monoclinic Ga4AsPSb2 [Pm], S dopant on a P site (S_{P}), substituted fraction x = 1/4
functional: DFT-PBE
substitution energy: 0.21 eV

Ge13Si3 [Cm], neutral Si vacancy (site 1 of 2), 32-atom cell, Ge-rich
functional: DFT-PBEsol
remark: doubtful
defect formation energy: 2.26 eV

rhombohedral GeBiSbTe4 [R3m], two-dimensional (2D) nanosheet, 1 layer thick
functional: DFT-HSE06
calculated band gap: 0.63 eV
measured: bulk GeBiSbTe4 (trigonal, R-3m): band gap 0.2 eV

tetragonal InAlP2 [P-4m2], Ga dopant on an Al site (Ga_{Al}), substituted fraction x = 1/8
functional: DFT-PBEsol
lattice constant a: 4.005 Å
lattice constant c: 5.671 Å
mean distance from the doped site to its 4 nearest neighbours: 2.381 Å
change in volume per atom: -0.028 %

monoclinic Ge2Si [P2_1/m], B dopant on a Si site (B_{Si}), substituted fraction x = 1/8
functional: DFT-r2SCAN
remark: doubtful: it includes the strain energy of another functional's geometry
substitution energy: 0.81 eV

L10 TiGa [P4/mmm], (101)-oriented surface, film thickness 9.1 Å
functional: DFT-PBEsol
mean distance to the nearest neighbour: 2.733 Å
distance between the film's outermost nuclei: 7.051 Å
shortest distance between two atoms: 2.720 Å

monoclinic IrCoSi2 [P2_1]
functional: MACE-MPA-0+D3(BJ) (machine-learned potential)
shear modulus (Hill average): 124.2 GPa
Young's modulus (Hill average): 329.4 GPa
Poisson's ratio (Hill average): 0.326
longitudinal speed of sound in a polycrystal: 6.667 km/s
transverse speed of sound in a polycrystal: 3.389 km/s
elastic Debye temperature: 496.8 K

Mg2SnSiN4 [I-4], neutral Si-on-Sn antisite, 32-atom cell
functional: DFT-PBEsol
calculated widest gap near the Fermi level: 2.249 eV
calculated gap between filled and empty levels: 2.249 eV